- rhombohedral antimony(III) iodide (R-3), free-standing 2D crystal, 2 monolayers: PET-OMat-S+D3(BJ) (machine-learned potential) energy of cleavage 0.22 J m⁻²
- Ti3CrCN3(010) slab (Cm), film thickness 7.5 Å: DFT-r2SCAN (remark: doubtful) vacuum work function 3.68 eV
- Ga4SeS3 (Cm), sheet, 1 layer: PBEsol+D3 (remark: doubtful) valence band maximum below the vacuum level 6.07 eV
- PtCu2 (I4/mmm), (100) surface, 4.1 Å film: DFT-PBEsol electronic density of states near the Fermi level (within about 0.2 eV) 0.747 states/eV per atom
- SnSi4Ge5 (Cm): HSE06@PBE calculated largest Eg near the Fermi energy 0.857 eV, calculated E_LUMO − E_HOMO 0.857 eV
- zincblende zinc monosulfide, neutral S vacancy, cell size N_atoms = 32: RPBE calculated largest Eg near the Fermi energy 2.391 eV, calculated E_LUMO − E_HOMO 2.391 eV [observed: undoped ZnS (sphalerite, F-43m): band gap 3.67 eV]
- TiMo3N2 (Imm2): DFT-PBE electronic density of states near the Fermi level (within about 0.4 eV) 0.473 states/eV per atom
- AsPN2F4 (Cm), O substitutional on N (site 1 of 2), 1 out of 6: DFT (LDA) M_tot per cell 1 μB, maximum site-projected spin moment 0.200 μB